Computed values

Calculations on the aqueous cleavage of the Si-N bond of SiCl(OH)2-NHSiH3 (a cluster model of nitride with leftover Cl) by two HF (3 further explicit waters, etchant at 1 mol/L, its parts already together, associative path) with PBE0-D3(BJ)/SMD//B3LYP-D4 (remark: this method missed its lab check) yield a Gibbs energy of the reactant complex relative to the separated reactants (25 °C) of 21.0 kJ/mol, a Gibbs energy of the first transition state relative to the separated reactants (Si-F forms and 2 H transfers, 25 °C) of 52.4 kJ/mol, a Gibbs energy of the first intermediate relative to the separated reactants (adduct, 25 °C) of 13.3 kJ/mol, a Gibbs energy of the second transition state relative to the separated reactants (H transfer, 25 °C) of 16.4 kJ/mol, a Gibbs energy of the second intermediate relative to the separated reactants (adduct, 25 °C) of -12.9 kJ/mol and a Gibbs energy of the third transition state relative to the separated reactants (Si-N breaks, 25 °C) of 10.1 kJ/mol.
Calculations on the reactant complex of the gas-phase protolysis TaH3Cp2 + HBr → TaH3CpBr + CpH (spin multiplicity 1) with ωB97X-D3(BJ) yield a H-C distance (bond that the reaction forms) of 2.74 Å and a H-C Mayer bond order (bond that the reaction forms) of 0.00.
With r2SCAN+rVV10, we obtain for a single Pt atom adsorbed on the Au(111) surface at a biaxial tensile strain of 1.5% a distance to the nearest Au atom (at its lowest site) of 2.58 Å, a height above the clean surface's outermost atom (at its lowest site) of 1.73 Å, a Bader charge (at its lowest site) of -0.15 e, a magnitude of its Hirshfeld spin moment (at its lowest site) of 0.00 μB and an energy in the hcp hollow less that in the fcc hollow of 0.147 eV.
Calculations on an ordered monolayer of the aminosilane C8H21NSi (O-H* + R-SiMe2(NMe2) → O-SiMe2R* + HNMe2, R = butyl) on hydroxylated monoclinic ZrO₂ (1̄11) with a bridging OH coverage of 4.5 per nm² (Γ = 2.25 molecules nm⁻², 1/cell) with r2SCAN+rVV10 on rev-vdW-DF2 geometries (remark: not checked against measurements; includes a rearrangement of the surface) yield a reaction energy per molecule (from the uncoated surface and the gas, negative if favourable) of -1.22 eV.
With binary-encounter-Bethe (BEB) theory on G0W0 levels//ωB97X-D3(BJ), we obtain for gaseous InBrI (name: bromoiodoindium) (remark: not checked against measurements) a total electron-impact ionization cross section at 10 eV of 0.199 Å², a total electron-impact ionization cross section at 12 eV of 1.69 Å², a total electron-impact ionization cross section at 15 eV of 4.45 Å², a total electron-impact ionization cross section at 20 eV of 7.96 Å², a total electron-impact ionization cross section at 30 eV of 11.8 Å² and a total electron-impact ionization cross section at 50 eV of 14.2 Å².
Calculations on solid MgNb2(C2H6O)2(OEt)12 (C2H6O has SMILES CCO) (molecular crystal, space group P1̄, Z = 1 per primitive cell, ordered model of a disordered crystal) with r2SCAN-D4//rev-vdW-DF2 (remark: the same calculation in rev-vdW-DF2 missed its lab check on differences between like compounds) yield a sublimation enthalpy at 298 K of 146.2 kJ/mol.
With r2SCAN meta-GGA, we obtain for an ordered alloy with Cd on 1 of 8 In sites in InP in F4̄3m, no. 216 (F4̄3m In₇CdP₈ cell, zero net charge, [111] tensile loading, transverse and shear stresses relaxed) a transverse strain (perpendicular to the load and to [1-10], at 15% tensile strain) of -2.7 %, a transverse strain (perpendicular to the load and to [1-10], at 17.5% tensile strain) of -2.7 %, a transverse strain (perpendicular to the load and to [1-10], at 18.8% tensile strain) of -2.7 % and a transverse strain (perpendicular to the load and to [1-10], at 20% tensile strain) of -2.4 %.
With r2SCAN+rVV10, we obtain for a Ni monomer on Nb(100) (remark: the program warned about an electronic state) a distance to the nearest Nb atom (at the easiest hop's saddle) of 2.29 Å, a height above the clean surface's outermost atom (at the easiest hop's saddle) of 0.83 Å, a Bader charge (at the easiest hop's saddle) of -0.89 e and a magnitude of its Hirshfeld spin moment (at the easiest hop's saddle) of 0.04 μB.
Calculations on gaseous AlH(OH)2 (name: hydridodihydroxoaluminium) with binary-encounter-Bethe (BEB) theory on G0W0 levels//ωB97X-D3(BJ) (remark: not checked against measurements) yield an electron-impact ionization rate coefficient (Maxwellian electrons, kT = 2 eV) of 8.9e-17 m³/s, an electron-impact ionization rate coefficient (Maxwellian electrons, kT = 3 eV) of 9.6e-16 m³/s, an electron-impact ionization rate coefficient (Maxwellian electrons, kT = 5 eV) of 7.6e-15 m³/s and an electron-impact ionization rate coefficient (Maxwellian electrons, kT = 10 eV) of 4.4e-14 m³/s.
Calculations on a Ga atom (neighbours O at 1.82, 1.84, 1.88 and 1.88 Å; nearest metal Ga at 3.08 Å) in a-InGaZnO₄ model prepared by cooling at 3 K/ps (undefected host, quenched structure no. 6) with LAK ΔSCF on r2SCAN geometries (remark: not checked against measurements; a learned potential made the glass) yield a core-level Ga 2p binding-energy shift (relative to its element's mean in the defect-free film) of 0.14 eV.
Calculations on the aqueous SiF₃-NHSi(CH₃)₃ + OH⁻ reaction (Si–N cleavage, SiCN cluster model) (with 3 extra explicit water molecules and 1 M etchant, via an associative route) with ωB97M-V/SMD//B3LYP-D4 (remark: this method missed its lab check; another path, with a much lower barrier, may be taken instead; ωB97M-V's Si-N barriers are far below those from measured etch rates) yield a Gibbs energy barrier at 25 °C (largest rise from the reactants or any minimum reached first) of 52.3 kJ/mol and a log10 of the Eyring rate per bond in s⁻¹ (25 °C, 1 mol/L of etchant) of 3.6.
With HSE06 hybrid DFT, we obtain for the Se-Sn pair (SeSi–SnSi) in diamond cubic Si (charge +1, spin 1/2, about C3v symmetry, nucleus: Si with 4 Si at 2.35 to 2.36 Å, 3.7 Å from the atom with the most spin, mean of 6 alike) (remark: probably depends on the cell's size) a net spin on the atom (in its Voronoi cell) of 0.012 electrons, a net s spin on the atom (in its PAW sphere) of 0.001 electrons, a net p spin on the atom (in its PAW sphere) of 0.001 electrons and a net d spin on the atom (in its PAW sphere) of 0.001 electrons.
With DFT-LDA, we obtain for Zn-substituted BaZrO₃ perovskite (1 Zn replacing Zr, 1 O vacancy, 8-f.u. cell) (stress-free monoclinic Cm phase, most stable ordering found, pseudocubic frame with a ≤ b ≤ c) (remark: the same calculation in r2SCAN+rVV10 missed its lab check; the cell is polar, so this may be a frozen ferroelectric's response) a soft-mode frequency along a of 203 cm-1, a soft-mode frequency along b of 203 cm-1, a soft-mode frequency along c of 85 cm-1, a soft-mode share of the ionic permittivity along a of 0.13, a soft-mode share of the ionic permittivity along b of 0.13 and a soft-mode share of the ionic permittivity along c of 0.11.
Calculations on a free-standing 0.45 nm diameter [110] nanowire of ScAl in Pm3̄m, no. 221 (4 atoms/cell, cell formula Al₂Sc₂) with PBEsol on rescaled r2SCAN geometries (remark: this method missed its lab check on elements' work functions; counted from a Fermi level inside its gap) yield a work function of 3.42 eV.
With DD-PBE0 on HSE06 geometries, we obtain for the Al-Be pair (AlB–BeB) in h-BN in P6₃/mmc, no. 194 (at the measured lattice, charge 0, spin 1/2, about C1 symmetry, nucleus: N with 3 B at 1.43 to 1.47 Å, 2.46 Å from the atom with the most spin) an isotropic ¹⁴N hyperfine coupling a of 2.92 MHz, an axial ¹⁴N hyperfine coupling b (A∥ = a + 2b) of 1.53 MHz, a quadrupole coupling eQVzz/h of ¹⁴N of 0.50 MHz and a net spin on the atom (in its Voronoi cell) of 0.025 electrons.
With TASK on r2SCAN geometries, we obtain for the 3C polytype of SiC (F-43m) with lead substituting for 6.25% of the silicon at a dopant density of 3.0×10²¹ cm⁻³ (neutral dopants on a regular lattice, r2SCAN cell of the dopant-free crystal, SOC off) (remark: the same calculation in HSE06 missed its lab check) a calculated change in the band gap on doping (between the host-like band edges) of 0.083 eV.
Calculations on the Mn-Be pair (Mn_Ga–Beᵢ) in wurtzite GaN in P6₃mc, no. 186 (charge +1, Cs symmetry, local vibrational mode: the 2nd highest of 7) with RPBE at r2SCAN's lattice yield a harmonic wavenumber of 788 cm-1.
With HSE06 ΔSCF, we obtain for a Si atom (bonded to 4 N at 1.68 to 1.79 Å; 2.3 Å from the defect's centre; 1.0 Å into the amorphous Si3N4 from the interface) at interstitial H (charge +1; 0.4 Å into the Si from the interface) in a stack of Si₃N₄-on-silicon system with (001) substrate orientation (remark: atoms' shifts narrowly missed their lab check; one small model of the interface; the frozen core made Si's shifts 12% too large in test molecules; includes this model's interface dipole) a core-level Si 2p binding-energy shift (relative to the mean line inside the Si without the defect) of 2.80 eV.
Calculations on Pt at the Zr position (PtZr) in HfZrO₄ in Cmmm, no. 65 with HSE06 hybrid DFT (remark: a charge may not be stable) yield a highest stable charge of 2 e.
Calculations on the Si-Si pair (SiHf–SiHf) in zircon-type HfSiO₄ (in the q = -2 charge state) with r2SCAN meta-GGA yield a Bader charge of O (one atom 3.6 Å from the defect's centre, the higher in value of 2 sorts there) of -1.46 e, a Bader charge of O (mean over 2 atoms 3.8 Å from the defect's centre) of -1.44 e, a Bader charge of Si (one atom 3.9 Å from the defect's centre) of 3.18 e, a Bader charge of O (one atom 4.2 Å from the defect's centre) of -1.45 e, a Bader charge of Si (one atom 4.3 Å from the defect's centre) of 3.20 e and a Bader charge of Hf (one atom 5.2 Å from the defect's centre) of 2.71 e.
Calculations on a Ge monovacancy near the interface between GeO₂ and Ge(001) (5.1 Å on the Ge side of interface 1, site bonded to 4 Ge atoms) with HSE06 hybrid DFT (remark: one site in one model; not converged with the cell's size; this method missed its lab check) yield a transition level above valence band of amorphous GeO2 (-1/-2) of 3.76 eV and a transition level below conduction band of amorphous GeO2 (-1/-2) of 1.42 eV.
Calculations on Sr at the Al position (SrAl) in 2H-AlN (charge 0, spin 1/2, about Cs symmetry, nucleus: Al with 4 N at 1.85 to 1.90 Å, 1.9 Å from the atom with the most spin, mean of 2 alike) with r2SCAN on HSE06 geometries yield a net spin on the atom (in its Voronoi cell) of -0.006 electrons.
Calculations on Na on Sr's site next to interstitial H in tetragonal SrTiO3 in I4/mcm (charge 0, atom: Na with 1 H at 2.21 Å, 10 O at 2.41 to 3.05 Å and 2 Ti at 3.05 to 3.07 Å, part of the defect) with HSE06 ΔSCF on r2SCAN geometries (remark: such values missed their lab check, which had only other elements) yield a core-level Na 1s binding-energy shift (relative to Na on Sr's site at charge -1) of -0.14 eV.
With RPBE, we obtain for a single Ge adatom on θ-TaN(0001), with a full layer of NH in the places of the next N (remark: not checked against measurements; an idealized termination) an adsorption energy from the free atom (negative if bound) of -2.564 eV.
With ωB97M-V/C-PCM//B3LYP-D4, we obtain for the aqueous oxidation of the Ge-H bond of GeH(SiH3)2-H (a cluster model of SiGe) by ClO⁻ (3 further explicit waters, etchant at 1 mol/L, one-step oxidation) (remark: this method missed its lab check; the change with temperature is unreliable; B3LYP-D4 and ωB97M-V disagree, so the saddle may be misplaced; only the oxidant's O transfer was searched, and its Cl transfer may be much faster; ωB97M-V's barriers for Ge and SiGe are far above those from measured etch rates) a log10 of the Eyring rate per bond in s⁻¹ (80 °C, 1 mol/L of etchant) of -8.1.
Calculations on the F-H pair (F_O–Hᵢ) in theta-Al₂O₃ (charge +1, spin 1/2, on the O site with 3 Al at a mean 1.83 Å, about C1 symmetry, nucleus: O with 1 H at 1.44 Å and 3 Al at 1.79 to 1.94 Å, 1.44 Å from the atom with the most spin) with r2SCAN on HSE06 geometries (remark: this charge is never the stable one) yield a quadrupole coupling eQVzz/h of ¹⁷O of 1.05 MHz and a net spin on the atom (in its Voronoi cell) of 0.224 electrons.
Calculations on oxygen substituting for carbon with added hydrogen close to the interface of SiO₂ with the (0001) and (000-1) faces of 4H-SiC (4.2 Å into the 4H-SiC from its (0001) silicon-face interface with SiO₂ (interface 1)) with r2SCAN meta-GGA (remark: one site in one model; not checked against measurements) yield a binding energy (positive if bound) relative to interstitial H 7.0 Å into the 4H-SiC (Fermi level at the VBM of 4H-SiC) of -0.34 eV, a binding energy (positive if bound) relative to interstitial H 7.0 Å into the 4H-SiC (Fermi level at mid-gap of 4H-SiC) of 2.26 eV and a binding energy (positive if bound) relative to interstitial H 7.0 Å into the 4H-SiC (Fermi level at the CBM of 4H-SiC) of 0.92 eV.
With optB88-vdW//rev-vdW-DF2, we obtain for the reaction of adsorbed H₂O with adsorbed F to give adsorbed HF and adsorbed OH on Rh(111) pre-covered with 11.9 F atoms per nm² (1.01 nm² surface supercell) (remark: the same calculation in rev-vdW-DF2 missed its lab check on clean surfaces' barriers; the barrier may be too low, as DFT didn't follow the whole path) an activation barrier from the separately adsorbed reactants of 0.85 eV.
With HSE06 on r2SCAN geometries, we obtain for an O atom (of a hydroxyl; neighbours Zn at 1.98 Å (which has 3 O), Zn at 2.01 Å (5 O), Zn at 2.08 Å (4 O); H at 0.996 Å; 1.0 Å from the defect) at interstitial H (charge -1; as a hydroxyl; nearest metals Zn at 2.4 Å, Zn at 2.4 Å, Zn at 2.4 Å, Zn at 2.6 Å and Zn at 2.7 Å) in amorphous In-Zn oxide (In:Zn = 1:5) (remark: such values missed their lab check; a learned potential made the glass; metals trap two of the electrons, and in HSE06 such forms are almost never as stable as charge +1; includes a lasting rearrangement of the glass) a quadrupole coupling C_Q of ¹⁷O of -4.15 MHz and a field-gradient asymmetry η of 0.68.
Calculations on S trapped at a vacancy in Co in P6₃/mmc, no. 194 (FM) with PBEsol on rescaled RPBE geometries (remark: not checked against measurements) yield a log10 of the vacancies per host atom needed to trap half of the S (100 °C) of -58.5, a log10 of the vacancies per host atom needed to trap half of the S (400 °C) of -33.0 and a log10 of the vacancies per host atom needed to trap half of the S (800 °C) of -21.2.
With ωB97M-V on a saddle from the learned potential OrbMol-v2, we obtain for the gas-phase conversion of Pt(CH₃O)F₅ to Pt(CH₃O)₂F₄ via protonolysis by CH₃OH with release of HF (remark: not checked against measurements; DFT didn't confirm this saddle; a species has a lower, rearranged form; strong spin-orbit coupling is left out) a transition-state electronic energy relative to the separated reactants (triplet path, step 1 of 2) of -13.4 kJ/mol.
With LAK on r2SCAN geometries, we obtain for an O atom (bonded to 3 Ga; 2.75 Å from the defect) at an O vacancy holding one H (charge +1; as H on metal; the missing O was bonded to 3 Ga; nearest metals Ga at 1.6 Å, Ga at 1.9 Å, Ga at 3.0 Å, Ga at 3.2 Å and Ga at 3.6 Å) in amorphous Ga-Zn-O with Ga:Zn = 5:1 (remark: such values missed their lab check; a learned potential made the glass; includes a lasting rearrangement of the glass) a quadrupole coupling C_Q of ¹⁷O of 4.69 MHz.